Computed values

Within r²SCAN+rVV10, the band of the symmetric Ir-Si stretch of Si bonded to two C and two Ir (mixed with the skeletal bend at Si bonded to two C and two Ir; one mode per cell) at the reacting site after the step SiMe3* → SiMe2* + Me* (earlier: SiMe3(NMe2) dissociates at its bond to NMe2) on clean Ir(111) (1.0 nm² per periodic cell) (remark: not checked against measurements; the product may have lower forms) is found to have an out-of-plane IR intensity per cell of 3.1 km/mol.